Simulation summary

## bare Mo(110) surface, surface Mo atom (bonded to 10 Mo, and to 2 Cl and Mo of the adsorbate; 0.3 Å above the adsorbate-free surface's top heavy atom; one of 2 alike) beside reacted MoCl5 (split into ClMo (on Mo) and 4 × Cl (on Mo)), adsorbate coverage of 0.89 per nm²
r²SCAN on r²SCAN+rVV10 geometries results
remark: other products may be lower
Bader charge on Mo in the ground state: 0.35 e
net Bader charge of the core-ionized molybdenum atom, core-hole charge included: -0.08 e